## MnY₂BaO₅ (Immm, No. 71), ε_[100] = -0.8%, uniaxial
PET-OMat-S (machine-learned potential) results
volume: 14.6 Å³ per atom

## Hf3ZrO8 (I-42m), +2% biaxial strain in the (001) plane, other dimensions held
PBE results
energy relative to the unstrained cell: 15.23 meV/atom
mean in-plane stress, positive in tension: 10.75 GPa

## SnSi₄C₅ (I-4m2, No. 119), +3.6% [100]/[001] shear strain
PBEsol+D3 results
electron effective mass: 0.29 electron masses

## Hg₃NF₃ (Pm-3m, No. 221)
WC results
density of states within about 0.2 eV of the Fermi level: 0.112 states/eV per atom

## SnSi₃ (P3m1, No. 156), P = 3 GPa
r2SCAN results
density of states within about 0.4 eV of the Fermi level: 0.140 states/eV per atom

## NiSn₂B₂O₆ (P2₁/c, No. 14)
PBE+U results
lattice constant a: 5.423 Å
lattice constant b: 8.920 Å
lattice constant c: 6.588 Å
β of the conventional cell: 114.4 °

## SbNbO₄ (Cmmm, No. 65)
HSEsol results
calculated smallest direct gap: 0.977 eV
measured: SbNbO4 (Pna21): band gap = 3.12 eV (powder)

## CuWO3 (Pm-3m)
PBEsol results
density: 8.512 g/cm³
mean distance to the nearest neighbour: 2.091 Å
lattice constant a: 3.863 Å
mean distance from the Cu site to its 12 nearest neighbours: 2.731 Å

## Ti₂ZrO₆ (C2, No. 5), (100) plane strained biaxially by +0.75%
LDA results
electron effective mass: 1.14 electron masses

## PdIr (R-3m), +2.4% biaxial strain in the (0001) plane, other dimensions held
PBEsol results
density of states within about 0.2 eV of the Fermi level: 1.267 states/eV per atom
mean Fermi velocity: 3.925 10⁵ m/s
energy relative to the unstrained cell: 32.68 meV/atom
mean in-plane stress, positive in tension: 14.25 GPa

## TaFeS₄ (P-6m2, No. 187), P = 0.5 GPa
PBEsol results
density of states within about 0.2 eV of the Fermi level: 0.645 states/eV per atom
spin polarisation near the Fermi level: -17.24 %
largest spin moment on one atom: 1.637 μB

## Ru₂KS₆ (Fd-3m, No. 227), P = 8 GPa
PBE results
lattice constant a: 11.14 Å
density: 4.161 g/cm³
mean distance to the nearest neighbour: 2.388 Å
mean distance from the Ru site to its 6 nearest neighbours: 2.317 Å